CoOF₃ in C2/m / r2SCAN+U+rVV10 / mean atoms-in-molecules (AIM) basin volume for Co: 7.7 Å^3 / mean atoms-in-molecules (AIM) basin volume for O: 12.1 Å^3 / mean atoms-in-molecules (AIM) basin volume for F: 12.8 Å^3